Calculated properties

When K2TlRh3F12 [R-3m] is calculated with r2SCAN, the energy separation between the two highest valence bands is 0.13 eV.
We ran r2SCAN+rVV10 on orthorhombic SrHgSiS4 [Ama2, orthorhombic] and found that its electric field gradient (EFG) Vzz at strontium nuclei is -3.45 ×10²¹ V/m², its asymmetry parameter of the electric field gradient at Sr is 0.70, its magnitude of the Sr quadrupole coupling constant is 25.4 MHz, its highest Sr NQR frequency is 4.06 MHz, its electric field gradient (EFG) Vzz at silicon nuclei is -1.18 ×10²¹ V/m² and its asymmetry parameter of the electric field gradient at Si is 0.91.
When monoclinic TaSeCl [P21/m, monoclinic] is calculated with r2SCAN+rVV10, the D(EF) with spin-orbit interaction is 0.17 per eV per atom.
We ran r2SCAN on PdPtTeO6 [P-31c] and found that its electric field gradient (EFG) Vzz at tellurium nuclei is 8.23 ×10²¹ V/m², its asymmetry parameter of the electric field gradient at Te is 0.00, its electric field gradient (EFG) Vzz at oxygen nuclei is -15.4 ×10²¹ V/m², its asymmetry parameter of the electric field gradient at O is 0.23, its magnitude of the O quadrupole coupling constant is 9.54 MHz and its highest O NQR frequency is 2.83 MHz.
When monoclinic sodium copper scandium chloride NaCuScCl5 [C2/c, monoclinic] is calculated with HSE06, the calculated minimum direct band gap is 3.16 eV and the calculated SOC-corrected band gap is 3.14 eV.
When Ag2HgSiSe3S [Cm] is calculated with r2SCAN+rVV10, the average net Bader charge per Ag atom is 0.36 e, the average net Bader charge per Hg atom is 0.47 e, the average net Bader charge per Si atom is 2.31 e, the average net Bader charge per Se atom is -0.80 e and the average net Bader charge per S atom is -1.09 e.
We ran r2SCAN+U on monoclinic AgMn(SO4)2 [C2/m, monoclinic] and found that its CBM effective mass is 7.30 m_e.
We ran r2SCAN on monoclinic ScCmGe2O7 [C2, monoclinic] and found that its b-axis hole mass mh,b is 3.5 m_e, its hole mass 14° off [101] is 5.4 m_e and its hole mass 7° off [10−1] is 20 m_e.